AgCu$_8$B$_8$C$_{31}$N$_{32}$ (Cm, monoclinic) by r2SCANh => volume per atom 15.9 Å³ per atom
LuBi$_3$O$_6$ (R$\bar{3}$, rhombohedral) by r2SCANh => volume per atom 16.9 Å³ per atom
Lu$_8$Y$_7$VO$_{24}$ (P$\bar{3}$m1, trigonal) by r2SCAN0 => volume per atom 14.2 Å³ per atom
AgIn3Sb2Te2 (P-4m2) by r2SCAN+rVV10 => volume per atom 34.1 Å³ per atom
SrMg2In2 (I4/mmm) by r2SCAN => volume per atom 28.0 Å³ per atom
PbSi3Te4 (Pm-3m) by r2SCAN+rVV10 => volume per atom 27.1 Å³ per atom
Hg3Cd8OsTe12 (P1) by r2SCAN+rVV10 => volume per atom 33.9 Å³ per atom
MgMnAlO$_4$ (Imma, orthorhombic) by r2SCAN => volume per atom 10.1 Å³ per atom